{"compound": "Nb₄WIr₅ intermetallic", "space_group": "P4/mmm", "method": "r2SCAN", "field gradient Vzz (W) [×10²¹ V/m²]": 7.29, "field gradient's asymmetry (W)": 0.00}
{"compound": "TaCoGe (tantalum cobalt germanide)", "space_group": "F-43m", "method": "r2SCAN", "theoretical least direct gap [eV]": 1.95, "theoretical band gap with spin-orbit coupling [eV]": 1.36}
{"compound": "Cs2ReI4Br2", "space_group": "C2/m", "method": "r2SCAN+rVV10", "energy above hull [meV/atom]": 40, "cohesive energy [eV/atom]": 3.02, "density [g/cm³]": 5.30, "formation energy with spin-orbit coupling [eV/atom]": -0.968}
{"compound": "CsSn₂MoF₈ (cesium tin molybdenum fluoride)", "space_group": "P-1", "method": "r2SCAN+U shifted to the HSE06 gap", "refractive index at long wavelengths": 1.73, "electronic permittivity": 3.00, "refractive index at 589 nm": 1.80, "birefringence at long wavelengths": 0.214, "birefringence at 589 nm": 0.307, "Abbe number": 13}
{"compound": "YWO4Br", "space_group": "P-1", "method": "r2SCAN", "electrons per atom (filled shells, Br 4p)": 5.5, "band centre from the valence band top (filled shells, Br 4p) [eV]": -1.24}
{"compound": "Sr₂Pt₃O₈ (strontium platinum oxide)", "space_group": "R-3m", "method": "r2SCAN", "gap slope with pressure [meV/GPa]": -4.1, "theoretical gap slope with log volume [eV]": 0.50, "theoretical least direct gap slope with log volume [eV]": -0.05, "hydrostatic bulk modulus [GPa]": 123}
{"compound": "Mn₆TaO₁₂ (manganese tantalum oxide)", "space_group": "R-3", "method": "r2SCAN+U", "magnetisation [T]": 1.33, "spin polarisation at Fermi level [%]": 100}
{"compound": "TmTiGe (thulium titanium germanide)", "space_group": "P4/nmm", "method": "r2SCAN", "states at the Fermi level [per eV per atom]": 0.39}
{"compound": "BaZrWO6", "space_group": "P-31c", "method": "r2SCAN", "electron density of states mass [m_e]": 3.2, "effective density of conduction states at 300 K [per cm³]": 1.4e+20, "distance to the next conduction band [eV]": 0.04, "hole mass [m_e]": 1.4, "hole density of states mass [m_e]": 1.3, "effective density of valence states at 300 K [per cm³]": 3.7e+19}
{"compound": "NaNbSe₂ (sodium niobium selenide)", "space_group": "P6₃/mmc", "method": "r2SCAN shifted to the HSE06 gap", "refractive index at long wavelengths": 3.38, "electronic permittivity": 11.4, "refractive index at 589 nm": 3.99, "birefringence at long wavelengths": 0.845, "birefringence at 589 nm": 1.326, "onset of direct absorption at 1 per μm [eV]": 1.52}
{"compound": "NbRhPdPt intermetallic", "space_group": "I-4m2", "method": "r2SCAN", "remark": "metallic, and in good metals electrons carry most of the heat", "electronic thermal conductivity by Wiedemann Franz at 300 K [W/(m K)]": 35, "bulk over shear modulus": 2.42, "longitudinal sound speed [km/s]": 5.35, "transverse sound speed [km/s]": 2.76, "mean sound speed [km/s]": 3.09, "Debye temperature [K]": 372, "minimum lattice thermal conductivity [W/(m K)]": 0.99}
{"compound": "Mn₃NbNi₂O₂₄P₆", "space_group": "P1", "method": "HSE06", "sizes of the largest moments within atomic spheres (Mn) [μB]": 3.30, "sizes of the largest moments within atomic spheres (Ni) [μB]": 1.77}